{"compound": "Y2NCl3", "space_group": "Pbcn", "system": "S substituting for Cl (3-fold site), 1 in 12", "method": "mBEEF", "net spin moment of the cell [μB]": 1.001, "largest spin moment on one atom [μB]": 0.520}
{"compound": "Ni3Ti-type Pt₃Ti(0001) slab", "system": "film thickness 6.7 Å", "method": "DFT-r2SCAN", "surface energy [J/m²]": 1.99}
{"compound": "rhombohedral IrNi₂Sc₄(0001) slab", "space_group": "No. 166", "system": "film thickness 7.2 Å", "method": "DFT-r2SCAN", "mean distance to the nearest neighbour [Å]": 2.669, "distance between the film's outermost nuclei [Å]": 5.415, "shortest distance between two atoms [Å]": 2.640}
{"compound": "Al₃NiSc₃Si₂", "system": "(10-10) film, ~11 Å thick, indexed on the ordered crystal's axes, outermost Sc replaced by Y", "method": "DFT-HSE06", "theoretical band gap [eV]": 0.00}
{"compound": "Cu2GeS3", "space_group": "Imm2", "system": "(100) surface, 7.5 Å film", "method": "DFT-PBEsol", "surface energy [J/m²]": 0.42}
{"compound": "monoclinic Ag₃CuLaSi₂", "space_group": "No. 6", "method": "PET-OMAD-S (machine-learned potential)", "energy of mixing from LaAg4Si2 and LaCu4Si2 in the Cmmm structure [meV/atom]": 28.04}
{"compound": "TiTa3Nb2C3", "space_group": "P3m1", "system": "neutral Ta vacancy (site 1 of 3), 36-atom cell, from the pure elements", "method": "MS-PBEl", "remark": "doubtful: it includes the strain energy of another functional's geometry", "formation energy [eV]": 5.79}
{"compound": "rhombohedral Ga₄HgSb₄Te", "space_group": "No. 160", "system": "Sn incorporated on the Sb sublattice (Sn(Sb)) (site 3 of 4), 1 out of 16", "method": "optB88-vdW", "remark": "doubtful: it includes the strain energy of another functional's geometry", "substitution energy [eV]": 0.58}
{"compound": "monoclinic Cd₄PdPtY₃", "space_group": "No. 8", "method": "DFT-r2SCAN", "density [g/cm³]": 8.179, "mean distance to the nearest neighbour [Å]": 2.851, "lattice constant a [Å]": 13.62, "lattice constant b [Å]": 4.000, "lattice constant c [Å]": 9.286, "β of the conventional cell [°]": 125.2}
{"compound": "Ca4H2F2BrCl3", "space_group": "Fmm2", "method": "rVV10", "shear modulus (Hill average) [GPa]": 23.24, "Young's modulus (Hill average) [GPa]": 59.16, "highest zone-centre vibration of the computed cell [cm⁻¹]": 1004, "energy of mixing from Ca2HFBr2 and Ca2HFCl2 in the P-4m2 structure [meV/atom]": 7.553, "Poisson's ratio (Hill average)": 0.273}
{"compound": "MgScCu2", "space_group": "Fm-3m", "method": "PET-OMat-S (machine-learned potential)", "formation energy [eV per atom]": -0.22}
{"compound": "orthorhombic Ag₂Au(100) slab", "space_group": "No. 71", "system": "film thickness 8.5 Å", "method": "MS0", "remark": "doubtful", "work function [eV]": 4.38}
{"compound": "monoclinic GeNiY₂", "space_group": "No. 11", "method": "DFT-PBEsol", "elastic Debye temperature [K]": 315.9}
{"compound": "orthorhombic InTaO₄ (indium tantalate)", "space_group": "No. 65", "method": "DFT-PBEsol", "theoretical band gap [eV]": 2.50}
{"compound": "Ti2PtNi2", "space_group": "P4/mbm", "system": "(100) surface, 13.4 Å film", "method": "vdW-DF3-opt2", "remark": "doubtful: it includes the strain energy of another functional's geometry", "surface energy [J/m²]": 2.58}
{"compound": "orthorhombic Ga₃PtZr₄", "space_group": "No. 25", "system": "neutral Ga self-interstitial (Gaᵢ), 32 atoms per supercell, pure elements as reference", "method": "PET-OMAD-S (machine-learned potential)", "formation energy [eV]": 0.93}
{"compound": "rhombohedral BaF₆V(11-20) slab", "space_group": "No. 166", "system": "film thickness 7.4 Å", "method": "HISS", "theoretical band gap [eV]": 4.79}
{"compound": "tetragonal Ni₂Si₂Zr", "space_group": "No. 139", "method": "DFT-HSE06", "theoretical band gap [eV]": 0.00}
{"compound": "trigonal As₂Cr₃Fe₃Ge", "space_group": "No. 157", "system": "Au incorporated on the Fe sublattice (Au(Fe)), 1 out of 9", "method": "DFT-HSE06", "remark": "doubtful: it relaxed to a cell whose proportions differ from the given one's by over 8%", "density of states within about 0.4 eV of the Fermi level [states/eV per atom]": 0.208, "spin polarisation near the Fermi level [%]": 45.46, "net spin moment of the cell [μB]": 53, "largest spin moment on one atom [μB]": 3.683}
{"compound": "Y4ZnN3", "space_group": "P63/mmc", "system": "neutral H interstitial, 48-atom cell, from the pure elements", "method": "DFT-HSE06", "remark": "doubtful: it includes the strain energy of another functional's geometry", "formation energy [eV]": -0.33}
{"compound": "monoclinic CMo₅N₇Nb₃", "space_group": "No. 6", "system": "neutral Nb antisite on the Mo site (Nb(Mo)) (site 2 of 5), 32 atoms per supercell, pure elements as reference", "method": "r2SCAN+SOC", "remark": "doubtful: it includes the strain energy of another functional's geometry", "formation energy [eV]": -1.36}
{"compound": "monoclinic HfO₆Sc₃", "space_group": "No. 11", "method": "DFT-HSE06", "formation energy [eV per atom]": -3.52}
{"compound": "Zr3CoGe2", "space_group": "Pnma", "system": "(001) surface, 15.6 Å film", "method": "r2SCAN+rVV10", "remark": "doubtful: it includes the strain energy of another functional's geometry", "surface energy [J/m²]": 2.06}
{"compound": "RhPd", "system": "(11-20) film, about 10 Å thick, with Li for the outermost Pd", "method": "DFT-PBEsol", "mean distance to the nearest neighbour [Å]": 2.604, "height between the outermost atoms [Å]": 8.308, "distance from a replaced site to the nearest atom of the rest of the film [Å]": 2.609}
{"compound": "monoclinic GeSc₅Se₅(100) slab", "space_group": "No. 12", "system": "film thickness 17.1 Å", "method": "r2SCAN+SOC", "density of states within about 0.2 eV of the Fermi level [states/eV per atom]": 0.346}
{"compound": "VAlF5", "space_group": "Immm", "system": "(001) surface, 7.6 Å film", "method": "DFT-PBEsol", "electron affinity [eV]": 5.04}
{"compound": "monoclinic NbPtS₄Se₂Ta", "space_group": "No. 8", "method": "optB86b-vdW", "theoretical band gap [eV]": 0.00}
{"compound": "tetragonal Bi₂La₃Li₃Sb₂", "space_group": "No. 82", "method": "DFT-r2SCAN", "formation energy [eV per atom]": -0.97}
{"compound": "monoclinic Mn₂S₄Ti", "space_group": "No. 8", "method": "DFT-PBEsol", "bulk modulus [GPa]": 97}
{"compound": "Bi₄Pt₂Rh", "system": "(001) film, ~12 Å thick, indexed on the ordered crystal's axes, outermost Bi replaced by Sn", "method": "DFT-HSE06", "density of states within about 0.2 eV of the Fermi level [states/eV per atom]": 0.441}
{"compound": "ZrTaSi", "space_group": "I4/mmm", "system": "(001) surface, 21.9 Å film", "method": "DFT-r2SCAN", "surface energy [J/m²]": 1.88}
{"compound": "monoclinic Mg₃Se₂Te", "space_group": "No. 8", "method": "PBEsol+D3(BJ)", "volume [Å³ per atom]": 27.9}